{"formula": "W2MnCr3", "sg": "Amm2", "xc": "r2SCAN+rVV10", "atomic volume [Å³ per atom]": 12.7}
{"formula": "TaPt2", "sg": "No. 63", "case": "[100] axis strained uniaxially by -1.5%", "xc": "DFT (r2SCAN)", "remark": "without LO-TO splitting", "highest phonon wavenumber at q = 0 (without LO–TO splitting) [cm-1]": 189}
{"formula": "CsCuS", "sg": "No. 194", "xc": "DFT (PBEsol)", "c33 [GPa]": 74.69, "c44 [GPa]": 18.82, "polycrystalline Poisson's ratio ν (Hill average)": 0.258, "longitudinal sound velocity v_l (polycrystalline) [km/s]": 3.954, "polycrystalline transverse sound velocity [km/s]": 2.258, "Debye temperature from elastic constants [K]": 257.6}
{"formula": "NaLiMgS2", "sg": "P3m1", "xc": "MS1", "atomic volume [Å³ per atom]": 19.5}